Simulation summary

r2SCAN+U gives barium nickel fluoride in Cmc2_1 a F rms displacement from equilibrium along a, ⟨u_a²⟩^(1/2), at 298 K of 0.113 Å, a F rms displacement from equilibrium along b, ⟨u_b²⟩^(1/2), at 298 K of 0.130 Å and a r.m.s. amplitude of thermal vibration of F along the c-axis at T = 298 K of 0.117 Å.
r2SCAN meta-GGA gives SnInAgS4 in Imma a Sn rms displacement from equilibrium along a, ⟨u_a²⟩^(1/2), at 298 K of 0.090 Å, a Sn rms displacement from equilibrium along b, ⟨u_b²⟩^(1/2), at 298 K of 0.108 Å, a r.m.s. amplitude of thermal vibration of Sn along the c-axis at T = 298 K of 0.096 Å, a S rms displacement from equilibrium along a, ⟨u_a²⟩^(1/2), at 298 K of 0.096 Å, a S rms displacement from equilibrium along b, ⟨u_b²⟩^(1/2), at 298 K of 0.101 Å and a r.m.s. amplitude of thermal vibration of S along the c-axis at T = 298 K of 0.098 Å.
r2SCAN meta-GGA gives AgScO2 in P63/mmc a r.m.s. amplitude of thermal vibration of Ag along the c-axis at T = 298 K of 0.071 Å, an rms thermal displacement of Ag atoms normal to the c axis at 298 K of 0.126 Å, a r.m.s. amplitude of thermal vibration of Sc along the c-axis at T = 298 K of 0.090 Å, an rms thermal displacement of Sc atoms normal to the c axis at 298 K of 0.066 Å, a r.m.s. amplitude of thermal vibration of O along the c-axis at T = 298 K of 0.076 Å and an rms thermal displacement of O atoms normal to the c axis at 298 K of 0.080 Å.
r2SCAN+U gives MnNiF6 in R-3 a r.m.s. amplitude of thermal vibration of Ni along the c-axis at T = 298 K of 0.076 Å, an rms thermal displacement of Ni atoms normal to the c axis at 298 K of 0.080 Å, a r.m.s. amplitude of thermal vibration of Mn along the c-axis at T = 298 K of 0.069 Å, an rms thermal displacement of Mn atoms normal to the c axis at 298 K of 0.074 Å, a r.m.s. amplitude of thermal vibration of F along the c-axis at T = 298 K of 0.104 Å and an rms thermal displacement of F atoms normal to the c axis at 298 K of 0.102 Å.